Computed values

potassium neodymium telluride (KNdTe4) (space group P4/nbm)
functional: r2SCAN+rVV10
ratio of bulk to shear moduli (K/G): 1.56
P-wave velocity V_P: 3.16 km/s
S-wave velocity V_S: 1.86 km/s
mean sound speed: 2.06 km/s
Debye temperature: 188 K
κ_L,min: 0.36 W m-1 K-1

BaAu2AsSe4 (space group I222)
functional: r2SCAN+rVV10
remark: metallic, and in good metals electrons carry most of the heat
ratio of bulk to shear moduli (K/G): 5.52
P-wave velocity V_P: 2.42 km/s
S-wave velocity V_S: 0.93 km/s
mean sound speed: 1.05 km/s
Debye temperature: 103 K
κ_L,min: 0.26 W m-1 K-1

yttrium indium selenide (YIn3Se6) (space group P21/m)
functional: r2SCAN+rVV10
ratio of bulk to shear moduli (K/G): 2.45
P-wave velocity V_P: 3.96 km/s
S-wave velocity V_S: 2.04 km/s
mean sound speed: 2.28 km/s
Debye temperature: 233 K
κ_L,min: 0.53 W m-1 K-1

Pt-Bi compound Pt2Bi3 (space group R-3c)
functional: r2SCAN+rVV10
remark: metallic, and in good metals electrons carry most of the heat
ratio of bulk to shear moduli (K/G): 4.57
P-wave velocity V_P: 2.97 km/s
S-wave velocity V_S: 1.22 km/s
mean sound speed: 1.39 km/s
Debye temperature: 140 K
κ_L,min: 0.35 W m-1 K-1

C20H17N3O3 (space group P1)
functional: r2SCAN+rVV10
ratio of bulk to shear moduli (K/G): 3.17
P-wave velocity V_P: 3.67 km/s
S-wave velocity V_S: 1.73 km/s
mean sound speed: 1.95 km/s
Debye temperature: 275 K
κ_L,min: 0.89 W m-1 K-1

chromium iron boride (CrFeB) (space group Ima2)
functional: r2SCAN
remark: metallic, and in good metals electrons carry most of the heat
ratio of bulk to shear moduli (K/G): 1.25
P-wave velocity V_P: 7.80 km/s
S-wave velocity V_S: 4.85 km/s
mean sound speed: 5.35 km/s
Debye temperature: 761 K
κ_L,min: 2.2 W m-1 K-1

Y3Au3Bi4 (space group I-43d)
functional: r2SCAN+rVV10
ratio of bulk to shear moduli (K/G): 2.07
P-wave velocity V_P: 3.47 km/s
S-wave velocity V_S: 1.88 km/s
mean sound speed: 2.10 km/s
Debye temperature: 212 K
κ_L,min: 0.46 W m-1 K-1

lithium barium tantalum oxide (LiBa3TaO6) (space group R-3c)
functional: r2SCAN
ratio of bulk to shear moduli (K/G): 2.96
P-wave velocity V_P: 4.54 km/s
S-wave velocity V_S: 2.19 km/s
mean sound speed: 2.46 km/s
Debye temperature: 290 K
κ_L,min: 0.78 W m-1 K-1